r2SCAN+SOC gives the (110) surface of LaPd2Sn2 (space group C2/m) (13.0 Å film) a N(E) within ~0.2 eV of EF of 0.478 states/eV per atom.

N12-SX predicts that the (100) surface of Mg₂C₃ (magnesium sesquicarbide) (space group C2/m, monoclinic) (18.6 Å film) has an electron affinity (EA) of 2.6 eV.

rev-vdW-DF2 predicts that a freestanding sheet of NbTi₂Te₆ (space group C2/m, monoclinic) (1 layer) has a N(E) within ~0.2 eV of EF of 0.652 states/eV per atom.

DFT-HSE06 gives YRuZn₂ (space group I4/mmm, tetragonal) a N(E) within ~0.4 eV of EF of 0.271 states/eV per atom.

HISS gives a (001) slab of CsBH₄ (caesium borohydride) (about 14 Å thick (on the ordered crystal's own axes), with Br for the outermost H) (remark: doubtful: this k-mesh is coarse for a metal) a work function of 2.6 eV.

r2SCAN+D3(BJ) predicts that S-site Cl (ClS) (site 4 of 7) in Hf₃TaS₇Se (space group P3m1, trigonal) (1 in 28) (remark: doubtful: the average over energy may be far from the value at the Fermi level itself, and can even change the other way) has a N(E) within ~0.4 eV of EF of 0.149 states/eV per atom.

DFT-r2SCAN gives a neutral Au vacancy (VAu) in AuAlS₂ (space group P4₂/m, tetragonal) (32-atom cell) a M_tot per cell of 1 Bohr magnetons and a max. atomic spin moment ms of 0.220 Bohr magnetons.

DFT-r2SCAN predicts that a (110) film of Ti3Sn (about 10 Å thick, with Si for the outermost Sn) has a N(E) within ~0.2 eV of EF of 0.766 states/eV per atom, a DOS spin polarization near EF of 13.74 % and a max. atomic spin moment ms of 1.152 Bohr magnetons.